Si(NH₂)₂F-NH₂ + H₃PO₄ reaction in water (Si–N bond breaking, silicon nitride cluster model), 3 further explicit waters, etchant at 1 mol/L, associative path
functional: LC-ωPBE-D3(BJ)/SMD//B3LYP-D4
remark: this method missed its lab check; ωB97M-V's Si-N barriers are far below those from measured etch rates
activation free energy at 25 °C (largest rise from the reactants or any earlier minimum): 49.7 kJ/mol
lg(k/s⁻¹) per bond from Eyring theory at 25 °C and c(etchant) = 1 mol/L: 4.1

loss of H⁻ from H₃PO₃ on gas-phase electron attachment to leave neutral PO(OH)₂, parent molecule: phosphonic acid
functional: CCSD(T)//ωB97X-D3(BJ)
remark: not checked against measurements
0 K thermochemical threshold energy: 3.26 eV

Si(110), with one H on each top Si atom, then modified (added H: 4.8 per nm²), recoil ejection of SiH3 from the surface, kick along the outward normal to the group SiH3 as a whole, which has 1 Si-Si bond to the surface and whose Si lies 0.97 Å below the highest atom, 1.25 nm² cell at 0 K, one trajectory after a recoil of 4.104 eV
functional: r²SCAN molecular dynamics
net restoring force F acting on the recoiling SiH₃ at 11.73 fs: 1.90 eV/Å
net restoring force F acting on the recoiling SiH₃ at 21.92 fs: 1.92 eV/Å
net restoring force F acting on the recoiling SiH₃ at 37.24 fs: 1.65 eV/Å
net restoring force F acting on the recoiling SiH₃ at 55.31 fs: 1.39 eV/Å
net restoring force F acting on the recoiling SiH₃ at 79.51 fs: 0.6 eV/Å

single Bi atom on defective monolayer h-BN (free-standing, 4-atom vacancy: one N and its three first neighbours), at the transition state for passing through
functional: r²SCAN+rVV10
out-of-plane distance from the center plane of the sheet: 0.02 angstrom
Bader charge of Bi: 1.70 e
Hirshfeld magnetic moment of Bi: 0.03 μ_B
spin moment of the whole cell (N↑ − N↓): 1 μ_B
minimum Bi–N separation: 2.09 angstrom
ΔE_def(sheet): 0.94 eV